First-principles data

crystal & space group & theory & R(450 nm) [%] & R(550 nm) [%] & R(633 nm) [%] & R(650 nm) [%] \\
\hline
Zr6PdBi2 & P-62m & r²SCAN & 47 & 50 & 55 & 54 \\
Ga$_2$Au$_2$Cu$_5$ & #2 & r²SCAN & 61 & 68 & 70 & 71 \\
HfNbSnC & P63mc & r²SCAN & 45 & 47 & 49 & 49 \\
Pt$_3$Ni$_2$Nb$_3$ & #71 & r²SCAN & 56 & 62 & 63 & 63 \\
ordered ScIn$_{0.5}$Ga$_{0.5}$ & #123 & r²SCAN & 51 & 50 & 48 & 47 \\
SnLa$_5$Se$_4$ & #87 & r²SCAN+rVV10 & 27 & 29 & 30 & 30 \\
Zn$_3$Rh$_4$Nb & #123 & r²SCAN & 56 & 56 & 52 & 52 \\
Zn$_3$Ir$_2$ & #12 & r²SCAN & 56 & 57 & 58 & 58 \\
Ba2Ir2In & C2/c & r²SCAN & 45 & 47 & 49 & 49 \\
Al$_2$MnNb & #123 & r²SCAN & 53 & 53 & 55 & 56 \\
InGa2Sn2 & I4/mmm & r²SCAN & 77 & 75 & 74 & 73 \\
A15 IrMo$_3$ & - & r²SCAN & 67 & 68 & 70 & 70 \\
Rh$_2$KSbAs & #107 & r²SCAN & 42 & 46 & 39 & 38 \\
CuRu$_5$Sc$_6$ & #71 & r²SCAN & 39 & 44 & 45 & 46 \\
Ni$_6$CrMg & #123 & r²SCAN & 66 & 71 & 73 & 73 \\
ordered Hf$_{0.25}$Zr$_{0.75}$Al$_2$ & #156 & r²SCAN & 54 & 55 & 55 & 55 \\